PBE0-D4//rev-vdW-DF2 run on solid Ir(C5Me5)(cod), molecular crystal, space group P21/c, Z = 4 in the primitive cell, hypothetical structure based on the Co analogue (remark: the same calculation in rev-vdW-DF2 missed its lab check on differences between like compounds) finished: latent heat of sublimation at 298 K = 93.1 kJ mol⁻¹